Calculated properties

Compound; Symmetry; Theory; Theoretical band gap [eV]
Pd5Cu4Al; P4/mmm; r²SCAN; 0.00
K2Ca2(SO4)3; P213; HSE; 7.26
strontium lanthanum manganese oxide SrLaMn2O6; I-42m, no. 121; HSE; 0.00
Zn-Ga compound ZnGa4; P-421c, no. 114; r²SCAN; 0.00
platinum bismuth telluride Pt2BiTe; P-6m2, no. 187; r²SCAN; 0.00
Ca-Zn compound Ca13Zn2; P-1, no. 2; r²SCAN; 0.00
C2H2BClF3N; P-1, no. 2; r²SCAN+rVV10; 5.04
Gd2Si2O7; P21/c, no. 14; HSE; 6.48
Pt15AgZn4; P4/mmm; r²SCAN; 0.00
sodium calcium bromide Na6CaBr8; Fm-3m, no. 225; HSE; 5.62
calcium tin iodide Ca3SnI8; R-3m, no. 166; r²SCAN+rVV10; 2.84
cesium plutonium fluoride Cs4PuF7; C2/m, no. 12; HSE; 3.27
sodium protactinium hafnium telluride Na2PaHfTe4; P2/m, no. 10; HSE; 0.00
ordered GaSb0.5P0.5; I-42d, no. 122; r²SCAN; 1.23
Cs2OsOCl5; I4mm, no. 107; r²SCAN+rVV10; 0.65
CsCmS2; R-3m; HSE; 2.92
Y6BiSe4; Cmcm; HSE; 0.00
Mn(CO3)(SO4); P21/m, no. 11; HSE; 2.17
Mg14HfZn; Amm2; r²SCAN; 0.00
Ba6RhTe2I3; C2/m; r²SCAN+rVV10; 0.00
CdSiAsP; Cc, no. 9; GW (G₀W₀@r²SCAN); 1.95
Cs3K2TlBr6; C2/m; HSE; 4.63
Hg4SiSe6; Cc, no. 9; HSE; 0.73
scandium tungsten silicide Sc2W4Si5; Ibam, no. 72; r²SCAN; 0.00